- delafossite-type CuTaN2, (0001) plane strained biaxially by -2.4%: DFT-r2SCAN strain along the (0001) plane normal 1.210 %
- tetragonal Cu8O3S (P-42m, tetragonal): DFT-PBE (remark: doubtful: it includes the strain energy of another functional's geometry) formation energy -0.27 eV/atom
- LiNbO3-type LiTaO3, (0001) plane strained biaxially by -0.5%: PBE0@PBE calculated lowest direct band-gap energy E_dir 6.294 eV [expt.: unstrained LiTaO3 (R3c): smallest direct gap 4.9 eV (298 K)]
- monoclinic LiVS2 (C2/m, monoclinic): DFT-PBEsol ρ_calc 3.503 g/cc, mean distance to the closest neighbouring atom 2.411 Å, unit cell dimension a 5.744 Å, lattice parameter b 3.294 Å, unit-cell parameter c 6.114 Å, interaxial angle β in the conventional cell 90.07 deg